| compound | symmetry | system | theory | remark | result |
|---|---|---|---|---|---|
| diamond cubic Si | - | Sn at a substitutional site next to Te at a substitutional site, net spin 1 μB at charge +1 and 0 μB at charge 0 | r²SCAN | depends on the cell's size; such energies were too low in their lab check | vertical emission energy if radiative (electron capture at charge +1) 0.08 eV; vertical photoionization energy (electron release from charge 0) 0.10 eV; vertical emission energy if radiative (hole capture at charge 0) 0.68 eV; vertical photoionization energy (hole release from charge +1) 0.70 eV |
| cubic diamond (C) | - | Mg at a substitutional site, net spin 1 μB at charge -1 and 0 μB at charge -2 | r²SCAN | such energies were too low in their lab check | vertical emission energy if radiative (electron capture at charge -1) 1.80 eV; vertical photoionization energy (hole release from charge -1) 2.56 eV |
| HfZrO4 | Pc | Au on Hf's site, net spin 1 μB at charge -2 and 0 μB at charge -3 | r²SCAN | it has rearranged away from the named sites; the host also self-traps holes; such energies were too low in their lab check | vertical emission energy if radiative (hole capture at charge -3) 1.05 eV; vertical photoionization energy (hole release from charge -2) 3.92 eV |
| monoclinic HfO2 | P2_1/c | Sn on the Hf site next to the Li interstitial, net spin 0 μB at charge +1 and 1 μB at charge 0 | HISS | one charge is never the lowest (negative U); the host also self-traps holes; such values missed their lab check | vertical emission energy if radiative (hole capture at charge 0) 3.75 eV |
| rutile TiO2 | P42/mnm | Tc on Ti's site, net spin 2 μB at charge -1 and 3 μB at charge -2 | HISS | a lower electronic state was found; depends on the cell's size; the host also self-traps holes; such values missed their lab check | vertical emission energy if radiative (hole capture at charge -2) 2.26 eV |
| wurtzite GaN | P6_3mc | Ge on the Ga site next to Mn on the Ga site, net spin 4 μB at charge +1 and 5 μB at charge 0 | DD-r2SCAN | such values missed their lab check | vertical emission energy if radiative (electron capture at charge +1) 1.62 eV; vertical photoionization energy (electron release from charge 0) 2.98 eV; vertical emission energy if radiative (hole capture at charge 0) 0.71 eV; vertical photoionization energy (hole release from charge +1) 2.07 eV |
| wurtzite AlN | P63mc | Tc on Al's site, net spin 1 μB at charge +1 and 0 μB at charge 0 | r²SCAN | such energies were too low in their lab check | vertical emission energy if radiative (electron capture at charge +1) 1.85 eV; vertical photoionization energy (electron release from charge 0) 3.16 eV; vertical emission energy if radiative (hole capture at charge 0) 1.75 eV; vertical photoionization energy (hole release from charge +1) 3.06 eV |
| bixbyite In2O3 | Ia-3 | N on the O site next to the H interstitial, net spin 1 μB at charge +1 and 0 μB at charge 0, in a metastable form at charge +1 | DD-r2SCAN | one charge is never the lowest (negative U); the host also self-traps holes; such values missed their lab check | vertical emission energy if radiative (hole capture at charge 0) 0.46 eV; vertical photoionization energy (hole release from charge +1) 2.39 eV |
| β-Ga2O3 | - | Cd on the Ga site, on the Ga site with 6 O neighbours at a mean 2.00 Å, net spin 2 μB at charge +1 and 1 μB at charge 0 | r²SCAN | such energies were too low in their lab check | vertical emission energy if radiative (electron capture at charge +1) 2.46 eV |
| zinc-blende GaAs | F-43m | Te on As's site next to a vacancy of Ga, net spin 1 μB at charge -1 and 0 μB at charge -2 | DD-r2SCAN | such values missed their lab check | vertical emission energy if radiative (electron capture at charge -1) 0.56 eV; vertical photoionization energy (hole release from charge -1) 0.79 eV |